DFT results

[r²SCAN+rVV10//rev-vdW-DF2] HCO(ad) on a Mo(321) slab preloaded with 1.8 acac ligands per nm², 1.67 nm² cell, acac: acetylacetonate (remark: the same calculation in rev-vdW-DF2 missed its lab check on clean surfaces; the layer has a lower arrangement that the search missed; the clean surface's cell may differ in width): adsorption energy penalty vs. the clean surface (positive = weaker binding) = -0.03 eV
[RPBE//rev-vdW-DF2] HBr adsorbed on Br-precovered (7.4 nm⁻²) Si-terminated Mo3Si(110), 1.35 nm² cell (remark: the same calculation in rev-vdW-DF2 missed its lab check on clean surfaces; an adsorbed state may be short-lived; it binds differently on the clean surface): adsorption energy penalty vs. the clean surface (positive = weaker binding) = -0.03 eV
[r²SCAN+rVV10//rev-vdW-DF2] HCOOH adsorbed on Ru(0001) precovered with 1.3 cod per nm², 1.59 nm² cell, cod: 1,5-cyclooctadiene (remark: the same calculation in rev-vdW-DF2 missed its lab check on clean surfaces; the clean surface's cell may differ in width): adsorption energy penalty vs. the clean surface (positive = weaker binding) = 0.13 eV
[r²SCAN+rVV10//rev-vdW-DF2] adsorbed O atom on the (111) surface of Rh precovered with 1.3 CF3C(O)CHC(O)CF3 per nm², 1.57 nm² cell, hfac: hexafluoroacetylacetonate (remark: the same calculation in rev-vdW-DF2 missed its lab check on clean surfaces; the slab's lower magnetic state isn't used; the clean surface's cell may differ in width): adsorption energy penalty vs. the clean surface (positive = weaker binding) = 0.06 eV